DFT results

Task: estimate the MACE-MPA-0 (machine-learned potential) result for CoAu2Ni2 [I4mm].
Answer: E_form 0.13 eV/atom

Task: estimate the SOGGA result for Pd₂Ga₃ intermetallic [P3̄m1] (remark: doubtful: it includes the strain energy of another functional's geometry).
Answer: E_form -0.57 eV/atom

Task: estimate the rev-vdW-DF2 result for Ba2Sr2AgAuO4F2 [C2/m] (4 + 4 superlattice).
Answer: calculated band gap E_g 2.33 eV

Q: What does PBEsol give for ordered AlP₀.₅Sb₀.₅ [R3̄m]?
A: The atomic volume is 19.3 Å^3/atom.